DFT results

[r²SCAN] Sr2Si2O5(OH)2·H2O in Fdd2: H–O nearest-neighbor distance = 0.99 Å, Si–O nearest-neighbor distance = 1.60 Å, Sr–O nearest-neighbor distance = 2.46 Å
[r²SCAN+rVV10 shifted to the HSE06 gap] C10H10N2O2 in P21/c: optical absorption edge at 1 μm⁻¹ (direct transitions only) = 2.94 eV, computed absorption onset relative to the band gap = 0.04 eV, optical absorption edge at 10 μm⁻¹ (direct transitions only) = 4.59 eV, direct absorption coefficient at 589 nm = 0.00 per μm, ideal solar cell efficiency for a 0.5 μm thick absorber with direct absorption only = 2.5 %